[DFT-r2SCAN] Ca8Rh2Ge (space group Cm): average QTAIM atomic volume of Ca = 18.8 Å3, average QTAIM atomic volume of Rh = 59.3 Å3, average QTAIM atomic volume of Ge = 56.9 Å3